* reaction Zn(C2H5)(acac)* → Zn(acac)* + C2H5* on Cu(111), acac: acetylacetonate: r2SCAN+rVV10//rev-vdW-DF2 (remark: this method puts whole depositions too far uphill) reaction energy (each species adsorbed separately) 0.03 eV
* Ga-doped wurtzite Al0.75Sc0.25N with Ga on 8.33% of cation sites, (0001) film, equibiaxial strain 0%, one SQS realization (Al32Sc12Ga4N48), single polarization domain: DFT-LDA (remark: the same calculation in r2SCAN+rVV10 missed its lab check) piezoelectric constant d33,f of a clamped film (along its normal) 9.76 pm/V
* wurtzite-type ZnO containing La at 4.17% of cation sites and charge-balancing cation vacancies at 2.08% of cation sites, zero external stress, random alloy modelled by one Zn45La2O48 SQS, no domain walls: DFT-LDA (remark: not checked against measurements) piezoelectric constant e33 1.48 C/m², piezoelectric constant e31 -0.50 C/m², piezoelectric constant e15 -0.41 C/m², piezoelectric constant e31,f of a clamped film -1.24 C/m²
* bcc Mg, DFT-r2SCAN optimised crystal structure: LAK (remark: the lattice has imaginary phonons at 295 K in one or more functionals) ballistic conductance per area (across the (001) plane) 0.790 ×10¹⁵ S/m², ballistic conductance per area (across the (110) plane) 0.812 ×10¹⁵ S/m², ballistic conductance per area (across the (111) plane) 0.821 ×10¹⁵ S/m²
* AlClI2(ads) → AlClI(ads) + I(ads) on Al3Sc(111) with mixed Al/Sc termination: harmonic transition-state theory on r2SCAN+rVV10//rev-vdW-DF2 (remark: the same calculation in rev-vdW-DF2 missed its lab check on barriers) log10 of the forward rate constant in s⁻¹ (200 °C) 11.9, log10 of the forward rate constant in s⁻¹ (300 °C) 12.1, log10 of the forward rate constant in s⁻¹ (400 °C) 12.2, log10 of the backward rate constant in s⁻¹ (300 °C, per site at unit coverages) 10.3, log10 of the reaction probability per collision from the gas (300 °C) 0.0
* the gas-phase dissociative electron attachment e⁻ + WMe5 → WMe4 + CH3⁻: PBE0-D3(BJ)//ωB97X-D3(BJ) (remark: not checked against measurements) thermochemical threshold energy at 0 K 1.74 eV
* amorphous oxide with a metal composition of In:Ga:Zn = 2:1:3, Zn atom (bonded to 4 O; 2.11 Å from the defect) at an O vacancy (charge +2; the missing O was bonded to 1 In, 1 Ga and 2 Zn; nearest metals Zn at 2.1 Å, Zn at 2.2 Å, In at 2.4 Å, Ga at 2.5 Å and In at 3.0 Å): r2SCAN meta-GGA (remark: not checked against measurements; a learned potential made the glass; without the cell's charged background, about 0.2 eV higher per unit of positive charge; with the core hole its sign may differ) initial-state Zn 1s binding-energy shift (relative to its element's mean in the defect-free film) 0.33 eV, initial-state Zn 1s binding-energy shift (relative to the same atom without the defect) 0.39 eV
* reaction Ru(C6H6)(tmm)* + O* → Ru(C6H6)* + CH2C(CH2)CH2O* on Ru(0001), tmm: trimethylenemethane: rev-vdW-DF2 (remark: this method missed its lab check; only an estimate, as no saddle converged) activation barrier from the separately adsorbed reactants 0.71 eV
* ferroelectric NbLiO3, B_{Li} center: HSE06 hybrid DFT emission width at 300 K (hole capture at charge +1) 0.69 eV
* gaseous MoBr3, name: molybdenum tribromide: ωB97X-D3(BJ) Hirshfeld charge on the Mo atom 0.47 e, Hirshfeld charge on each Br atom -0.15 e, Hirshfeld spin population on the Mo atom 2.71, Hirshfeld spin population on each Br atom 0.10
* dissociation of adsorbed Si2H6 into 2 adsorbed SiH3 on Rh(111) at a Cl precoverage of 6.0 nm⁻², supercell area of 1.01 nm²: rev-vdW-DF2 (remark: this method missed its lab check on clean surfaces' barriers; the path may rise further; only an estimate, as no saddle converged; further bonds break past the saddle) energy of the transition state relative to the gas-phase reactant -0.32 eV
* amorphous oxide with a metal composition of In:Ga:Zn = 2:1:2, In atom (neighbours O at 2.11, 2.13, 2.13, 2.28, 2.32 and 2.38 Å; nearest metal Ga at 3.06 Å; 5.18 Å from the defect) at an O vacancy (charge +1; the missing O was bonded to 1 In, 1 Ga and 1 Zn; nearest metals Ga at 1.8 Å, Zn at 1.9 Å, In at 2.4 Å, Zn at 3.3 Å and Zn at 3.4 Å): LAK on r2SCAN geometries (remark: not checked against measurements; a learned potential made the glass; the isotropic part lacks core polarization; this form is never the stable one in HSE06) isotropic ¹¹⁵In hyperfine coupling 28.8 MHz, principal ¹¹⁵In hyperfine value (smallest in size) 27.7 MHz, principal ¹¹⁵In hyperfine value (middle in size) 27.9 MHz, principal ¹¹⁵In hyperfine value (largest in size) 30.7 MHz
* vacancy on an outer site of N in free-standing monolayer MoSi2N4: dielectric-dependent range-separated hybrid r2SCAN (remark: such values missed their lab check) transition level above valence band (+1/0) 0.85 eV, transition level below conduction band (+1/0) 2.00 eV, transition level relative to the vacuum level (+1/0) -5.17 eV, transition level above valence band (0/-1) 1.92 eV, transition level below conduction band (0/-1) 0.93 eV, transition level relative to the vacuum level (0/-1) -4.10 eV
* amorphous oxide of Ga and Zn in the atomic ratio 5:1, Ga atom (neighbours O at 1.83, 1.84, 1.85 and 1.86 Å; nearest metal Ga at 3.05 Å; 2.5 Å from the defect) at interstitial H (charge +1; as a hydroxyl; nearest metals Ga at 2.3 Å, Ga at 2.4 Å, Ga at 2.5 Å, Ga at 2.5 Å and Ga at 3.1 Å): HSE06 on r2SCAN geometries (remark: such values missed their lab check; a learned potential made the glass) quadrupole coupling C_Q of ⁷¹Ga 20.9 MHz, field-gradient asymmetry η 0.33
* Ge(110) covered with hydrogen except at the reacting site, band of the bend of GeH bonded to three Ge (4 modes per cell) at the reacting site before the step H2S(g) → SH* + H* (at two bonded surface atoms (bare Ge and bare Ge)), 1.4 nm² surface cell: rev-vdW-DF2 (remark: not checked against measurements) infrared intensity (per cell, field normal to the surface) 3.4 km/mol
* AlMe2Cl adsorbed on β-Si3N4(10-10) with 4.5 NH2 and 4.5 NH per nm², coverage 0.76 per nm², intact: RPA@PBEsol//r2SCAN+rVV10 (remark: not checked against measurements; counts from the monomer, though the vapour can be largely dimers) adsorption energy (negative if bound) -1.76 eV
* CH3NCH2(ads) on Al3Ta(110) with Al termination: rev-vdW-DF2 shortest bond from adsorbate C to surface Ta 2.43 Å, shortest bond from adsorbate N to surface Al 1.94 Å, longest C-H bond length within the adsorbate 1.11 Å, longest C-N bond length within the adsorbate 1.50 Å
* H_i in a-Ga2O3, charge state -1, H forms a hydroxyl on an O with two Ga neighbours (1.86, 1.91 Å), nearest other O 1.68 Å from H: r2SCAN meta-GGA (remark: a learned potential made the glass; this method's wavenumbers just missed their lab check) harmonic O-H stretch wavenumber 3153 cm-1, O-H bond length 0.991 Å, Bader charge of H 0.65 e
* Si(OEt)4 adsorbed on bare MgO(100), molecular adsorption, coverage 0.71 nm⁻²: ωB97M-V//r2SCAN+rVV10 (remark: not checked against measurements) adsorption energy (negative if bound) -2.25 eV
* clean CoO(100) slab, reaction Co* + HCOOH(g) → Co(HCOO)* + H* (on O) at a top Co atom (originally bonded to 5 O), 1.42 nm² supercell: rev-vdW-DF2//r2SCAN+rVV10 (remark: not checked against measurements; its electronic state is in doubt) reaction energy of the ligand's uptake -1.39 eV
* amorphous Si36O75H6 cell representing SiO2 with one OH per six silicon atoms, reaction Si-OH + HCl → Si-Cl + H2O of one molecule with one Si-OH bond, at one 1.61 Å bond picked for a low transition state, with the attacked Si bonded to 4 O, and the leaving O to 1 H and 1 Si at an angle of 125° to the bond, at the transition state: r2SCAN+rVV10 (remark: the glass is a bond-switching model; the highest of 2 saddles) imaginary wavenumber with the rest of the glass held still 133 cm-1, distance from the attacked Si to the leaving O 1.73 Å, distance from the attacked Si to the molecule's Cl 2.68 Å, distance from the molecule's Cl to the transferred H 1.93 Å, distance from the leaving O to the transferred H 1.02 Å
* amorphous In-Zn oxide (In:Zn = 1:1), O atom (bonded to 3 In and 1 Zn; 3.23 Å from the defect) at an O vacancy holding one H (charge +1; as H on metal; the missing O was bonded to 3 In and 1 Zn; nearest metals In at 2.0 Å, In at 2.3 Å, In at 2.5 Å, Zn at 2.6 Å and Zn at 2.6 Å): LAK on r2SCAN geometries (remark: such values missed their lab check; a learned potential made the glass) quadrupole coupling C_Q of ¹⁷O 2.15 MHz
* Ru80Si20 as a non-crystalline solid, melt-quench model: DFT (PBEsol) (remark: a learned potential made the glass) density 10.7 g/cm³
* bare (111) facet of bixbyite-structured In2O3, reaction In* + 3 HCl(g) + N2H4(g) → In vacancy holding 3 H + InCl3(N2H4)(g) at a top In atom (originally bonded to 5 O), 1.78 nm² supercell: ωB97M-V//r2SCAN+rVV10 (remark: not checked against measurements; the last uptake includes an O atom's return to its site) overall reaction energy per atom removed -2.67 eV